DFT results

Within r2SCAN with a full core hole, an O atom (of a hydroxyl; neighbours In at 2.14 Å (which has 5 O), In at 2.16 Å (5 O), Zn at 2.26 Å (5 O); H at 0.984 Å; 0.98 Å from the defect) at interstitial H (charge +1; as a hydroxyl; nearest metals In at 2.6 Å, Zn at 2.6 Å, Ga at 2.7 Å, In at 2.8 Å and Zn at 2.8 Å) in InGaZnO4 (amorphous, low density, 5.24 g/cm³) (1 eV smearing, energy calibration from the experimental ZnO peak position) (remark: such values missed their lab check; a learned potential made the glass) is found to have an onset of the O K-edge absorption (where the cross-section reaches 0.25 Mb) of 533.55 eV, a centroid of the O K-edge absorption (over 528 to 548 eV) of 539.28 eV, a peak energy of the O K-edge absorption (1st of 2 peaks) of 535.4 eV and a peak energy of the O K-edge absorption (2nd of 2 peaks) of 538.5 eV.